Compound  Symmetry  System  Method  Remark  Result
BaGe2IrRu  I-4m2  (1 0 0) slab, 4.3 Å thick film  r2SCAN  doubtful  D(E) averaged from about 0.2 eV below to about 0.2 eV above E_F 0.819 states/eV per atom
La3MoO6  R-3  -  mBEEF  not the ground state  computed max. energy gap near E_F 1.607 eV; computed energy separation between the highest filled and lowest empty states 1.607 eV
ordered CoNiGe0.5Si1.5  Pm  platinum on the cobalt site (10-fold site), 1 in every 8 substituted  BEEF-vdW  -  D(E) averaged from about 0.4 eV below to about 0.4 eV above E_F 0.337 states/eV per atom
LaO6SbSn  P312  (11-20) slab, 10.7 Å thick film  vdW-DF3-opt2  -  IP 7.12 eV
MgSSe5Zn5  Cm  antimony on the zinc site (site 1 of 5), 1 in every 15 substituted  r2SCAN+D3(BJ)  -  total spin magnetic moment of the cell 1 μB; maximum local spin moment 0.365 μB
AuBiRb2  Cmcm  manganese on the gold site, 1 in every 8 substituted  PBE0  doubtful  computed max. energy gap near E_F 0.907 eV
Au4In2SnSb  I4/mmm  Ga substituting for Sn, 1 in 4  HSE06  doubtful  substitution energy E_sub -0.07 eV
CrMoN4Ti2  P3m1  tungsten on the chromium site, 1 in every 4 substituted  AM05  doubtful: it includes the strain energy of another functional's geometry  substitution energy E_sub -0.26 eV